According to DFT-r2SCAN, TiGeSi2O8 [P3m1] (at 5 GPa) has a directionally averaged hole effective mass (harmonic mean) of 1.845 mₑ.
At the PET-OMAD-S (machine-learned potential) level, ScInN2 [R-3m] shows a volume per atom of 11.8 Å3/atom.
At the rev-vdW-DF2 level, 2H-WTe2 [P63/mmc] (+2.4% biaxial strain in the (0001) plane, other dimensions held) shows a mean in-plane stress σ_∥ (positive = tensile) of 3.474 GPa.
According to PBE+D3(BJ), TiF2Br2 [Cmmm] (-2% (010) biaxial strain) has a volume per atom of 23.6 Å3/atom.
At the DFT (LDA) level, LaThRu6B4 [P6/mmm] (-2% (10-10) biaxial strain) shows a N(E) within ~0.4 eV of E_F of 0.715 states/eV per atom.
At the DFT-PBEsol level, Cr4MoN5 [P-6m2] shows a volume per atom of 8.3 Å3/atom.
According to DFT-r2SCAN, rutile-type ZrO2 [P42/mnm] (-2.4% (100) biaxial strain) has a ΔE vs. the undeformed cell of 14.31 meV per atom and a mean in-plane stress σ_∥ (positive = tensile) of -7.226 GPa.
At the SevenNet-l3i5 (machine-learned potential) level, Ti3GaO6 [R3] shows a ΔH_f of -2.59 eV per atom.